First-principles data

Task: estimate the r²SCAN result for cubic In2O3 (Ia-3) (bixbyite structure, shear on (011) along [100], other stress components relaxed).
Answer: separation of the indium–oxygen neighbours most extended by the load when sheared to 0% strain 2.228 angstrom, separation of the indium–oxygen neighbours most extended by the load when sheared to 1.4% strain 2.241 angstrom, separation of the indium–oxygen neighbours most extended by the load when sheared to 3.5% strain 2.262 angstrom, separation of the indium–oxygen neighbours most extended by the load when sheared to 7% strain 2.304 angstrom, separation of the indium–oxygen neighbours most extended by the load when sheared to 10.5% strain 2.355 angstrom and separation of the indium–oxygen neighbours most extended by the load when sheared to 14% strain 2.417 angstrom